Calculated properties

| Formula | Space group | Functional | Largest lasting moment of a d shell in the paramagnet [μB] | Largest instantaneous moment of a d shell [μB] | Mass enhancement of the quasiparticles |
|---|---|---|---|---|---|
| Ni4Rh | I4/mmm | PBEsol+DMFT | 0.332 | 1.268 | 2.054 |